At the PBEsol level, Cu$_{4}$Pt$_{2}$TaTi (space group Pmm2) shows a density of states within about 0.4 eV of the Fermi level of 0.643 states/eV per atom.

According to r2SCAN, the point defect Nb$_{Fe}$ in FeGa$_{3}$ (iron trigallide) (space group P4$_{2}$/mnm) (1 in 8) (remark: doubtful) has a lattice constant a of 6.243 Å, a lattice constant c of 6.708 Å, a mean distance from the doped site to its 9 nearest neighbours of 2.566 Å and a change in volume per atom of 5.196 %.

According to LMBJ, HgTe$_{5}$Zn$_{4}$ (space group I$\bar{4}$m2) has a calculated widest gap near the Fermi level of 1.674 eV and a calculated gap between filled and empty levels of 1.674 eV.

At the r²SCAN+rVV10 level, Cl$_{3}$CrF$_{3}$La (space group Fmm2) (remark: doubtful) shows a hole mass (harmonic mean over directions) of 3.115 m_e.

At the PBEsol level, the point defect Pd$_{Au}$ (14-fold site) in Au$_{3}$CuMg$_{4}$ (space group R$\bar{3}$m) (1 in 12) shows a density of states within about 0.4 eV of the Fermi level of 0.278 states/eV per atom.

At the HSE06 level, IrSSb (010) (space group Pca2$_{1}$) (18.1 Å film) shows an ionization potential of 5.21 eV.

At the MVS level, CrIr (space group P$\bar{6}$m2) shows a density of states within about 0.4 eV of the Fermi level of 0.940 states/eV per atom.

According to PBEsol, the neutral point defect Ni$_{Ti}$ in Co$_{2}$NiSi$_{2}$Ti (space group Pmn2$_{1}$) (24-atom cell) has a density of states within about 0.4 eV of the Fermi level of 0.717 states/eV per atom.

At the PBEsol level, Fe$_{4}$Si$_{2}$Zr (100) (space group P4$_{2}$/mnm) (3.4 Å film) shows a surface energy of 2.80 J/m².

According to PBEsol, the (11-20) surface of Ti4SnPN2 (space group P-6m2) (6.2 Å film) has a density of states within about 0.2 eV of the Fermi level of 0.555 states/eV per atom.

At the PBEsol level, NiPRh (10$\bar{1}$0) (space group P$\bar{6}$2m) (10.2 Å film) shows a work function of 5.02 eV.

At the r2SCAN level, the neutral point defect V$_{Rb}$ in As$_{2}$CdRb$_{2}$Sr (space group P$\bar{4}$m2) (24-atom cell) shows a mean outward shift of the defect site's first shell of neighbours of -0.043 Å and a largest shift of a host atom of 0.171 Å.